First-principles data

formula  case  method  remark  wall line energy γDW (negative values indicate a preference for stripes) [meV/Å]  wall width (from the steepest gradient between rows) [Å]  max. polar off-centering between DWs divided by the monodomain value
uncharged 180° domain wall in an NbOI2-type monolayer of NbOI2  at +2% strain along the metal-oxygen chain axis with the other axis held, started within a pair of chains, two walls per 4 cells  PBEsol  not checked against measurements; the wall may be at a saddle, and functionals differ widely  0.85  3.2  1
uncharged 180° domain wall in an SnS-type monolayer of GeSe  started between two rows, two walls per 10 cells  r2SCAN+rVV10  not checked against measurements; the wall may be at a saddle, and functionals differ widely  160.98  3.7  1.03